Simulation summary

| Compound | Case | Functional | Remark | Log10 of the equilibrium fractional coverage by the intact molecule, ignoring reactions (250 °C) |
|---|---|---|---|---|
| a-HfO$_2$ with an OH site density of 6.7 sites/nm² | (cyclopentadienyl)tris(dimethylamido)hafnium adsorbed on a full inhibitor layer of 1,2,4-triazole (bound by triazole + OH* → C2H2N3* + H2O; 4.2 per nm²), at a gas pressure of 10 Pa, in a 1.19 nm² simulation cell | transition-state theory on r²SCAN+rVV10 | not checked against measurements; one patch of a glass that a learned potential made; with estimated vibrations | -11.1 |
| TiN(100) (clean surface) | bis(1-dimethylamino-2-propoxo)copper adsorbed on a full inhibitor layer of aniline (bound by aniline → C6H6N* + ½ H2; 4.5 per nm²), at a gas pressure of 10 Pa, in a 1.78 nm² simulation cell | transition-state theory on r²SCAN+rVV10 | not checked against measurements; its electronic state is in doubt; with estimated vibrations | -8.9 |
| bare W(110) | SiH3(NSi2H6) adsorbed on a full inhibitor layer of aniline (bound by aniline → C6H6N* + ½ H2; 2.7 per nm²), less one molecule per cell,, 1.48 nm² cell, gas at 10 Pa | transition-state theory on rev-vdW-DF2//r²SCAN+rVV10 | not checked against measurements; with estimated vibrations | 0.0 |
| methylated amorphous SiO$_2$ with 2.8 Si-CH$_3$/nm² and 1.4 OH/nm² (model of SiOCH) | trihydrido(trimethylamine)aluminium adsorbed on a full inhibitor layer of (dimethylamino)trimethylsilane (bound by SiMe3(NMe2) + H* → SiC3H9* + C2H7N; 0.7 per nm²), at a gas pressure of 10 Pa, in a 1.45 nm² simulation cell | transition-state theory on optB88-vdW//r²SCAN+rVV10 | not checked against measurements; one patch of a glass that a learned potential made; the slab may have a lower form; with estimated vibrations | -6.3 |
| bare Mo(110) | tris(tert-butoxy)(hydroxy)silane adsorbed on a full inhibitor layer of aniline (bound by aniline → C6H6N* + ½ H2; 2.6 per nm²), 1.54 nm² cell, gas at 10 Pa | transition-state theory on optB88-vdW//r²SCAN+rVV10 | not checked against measurements; with estimated vibrations | -5.3 |
| native oxide of molybdenum, modeled as amorphous MoO$_3$ with 4.1 OH per nm² | bis(ethylcyclopentadienyl)ruthenium adsorbed on a full inhibitor layer of (dimethylamino)trimethylsilane (bound by SiMe3(NMe2) + H* → SiC3H9* + C2H7N; 2.7 per nm²), at a gas pressure of 10 Pa, in a 1.46 nm² simulation cell | transition-state theory on optB88-vdW//r²SCAN+rVV10 | not checked against measurements; one patch of a glass that a learned potential made; with estimated vibrations | -5.4 |
| non-crystalline Al$_2$O$_3$ with an areal fluorine density of 7.2 atoms nm⁻² | (1-ethyl-1,4-cyclohexadiene)(ethylbenzene)ruthenium adsorbed, at a gas pressure of 10 Pa, in a 1.11 nm² simulation cell | transition-state theory on HSE06-D3(BJ)//r²SCAN+rVV10 | not checked against measurements; one patch of a glass that a learned potential made; the slab has a lower form | -0.9 |
| clean Cu(111) | (2,4-dimethylpentadienyl)(ethylcyclopentadienyl)ruthenium adsorbed on a full inhibitor layer of 3-hexyne (bound by hexyne → C6H9* + ½ H2; 2.7 per nm²), at a gas pressure of 10 Pa, in a 1.48 nm² simulation cell | transition-state theory on rev-vdW-DF2//r²SCAN+rVV10 | not checked against measurements; with estimated vibrations | -10.3 |
| bare Ru(0001) | tetrakis(dimethylamido)hafnium adsorbed on a full inhibitor layer of butylsilane (bound by SiH3(nBu) → SiC4H10* + H2; 6.3 per nm²), less one molecule per cell,, 1.57 nm² cell, gas at 10 Pa | transition-state theory on rev-vdW-DF2//r²SCAN+rVV10 | not checked against measurements; the reference layer relaxed to a lower form; with estimated vibrations | -10.8 |
| OH/H-terminated Si(100)-(2×1) (one of each per dimer, all OH on the same side of the dimer row) | tricarbonyl(2,3-dimethylbutadiene)ruthenium adsorbed, at a gas pressure of 10 Pa, in a 1.18 nm² simulation cell | transition-state theory on ωB97M-V//r²SCAN+rVV10 | not checked against measurements | -8.0 |
| amorphous Ta$_2$O$_5$ with 4.7 OH per nm², carrying the product of O-H* + MoOCl$_4$ → O-MoOCl$_3$* + HCl | H2 adsorbed, at a gas pressure of 10 Pa, in a 1.27 nm² simulation cell | transition-state theory on rev-vdW-DF2//r²SCAN+rVV10 | not checked against measurements; one patch of a glass that a learned potential made; the precursor's own reaction is doubtful; the slab has a lower form | -7.8 |